Computed values

Crystal; Symmetry; System; Functional; Result; expt.
Zr2HfSnTe8; P2/m; -; PBE+D3(BJ); mean interlayer distance 6.492 angstrom; -
InP (110); -; 8.3 Å thick; HSE06@PBE; computed band gap 1.93 eV; bulk InP (zinc blende, F-43m): band gap = 1.34 eV (300 K)
PdPt3S4; Fmmm, orthorhombic; -; r²SCAN; avg. distance from Pd to its 4 NNs 2.333 angstrom; -
TaWN2 (11-20); P-6m2, hexagonal; 8.7 Å thick; GGA-PBE; surface energy γ 2.05 J m-2; -